With GGA-PBEsol, we obtain for Ru transport along the Σ11 (113)/[1-10] symmetric tilt grain boundary in face-centred cubic Rh (remark: the same calculation in r2SCAN missed its lab check) an energy barrier for migration along [1-10] of the pair formed by Ru on a Rh site and a Rh vacancy of 1.10 eV.